Q: What does r2SCAN give for Be<sub>3</sub>WO<sub>6</sub> (R3)?
A: The volume per atom is 9.1 Å^3/atom.

Q: What does r2SCAN give for half-Heusler ScNiSb?
A: The volume per atom is 18.7 Å^3/atom.